Computed values

r²SCAN predicts that Cs3CuTi2O6 [P1] has a shear modulus of 9 GPa and a Young's modulus of 22 GPa. r²SCAN predicts that Zr8RuRh3Cu4Sn8 [P-4, tetragonal] has a shear modulus of 58 GPa and a Young's modulus of 151 GPa. r²SCAN+U gives SrY5V6O24 [I-4m2] a shear modulus of 42 GPa and a Young's modulus of 113 GPa. GGA-PBEsol gives Ti4Au2SiC2 [P63/mmc, hexagonal] a shear modulus of 90 GPa and a Young's modulus of 231 GPa. r²SCAN predicts that Ca3IrIn5 [P-62m, hexagonal] has a shear modulus of 28 GPa and a Young's modulus of 70 GPa. r²SCAN gives Cd16PdTe16 [R3m, rhombohedral] a shear modulus of 14 GPa and a Young's modulus of 37 GPa. r²SCAN predicts that Pt2TlIn [P-6m2, hexagonal] has a shear modulus of 31 GPa and a Young's modulus of 87 GPa. r²SCAN+rVV10 gives K2BaGa4Si8Te24 [P222, orthorhombic] a shear modulus of 8 GPa and a Young's modulus of 20 GPa.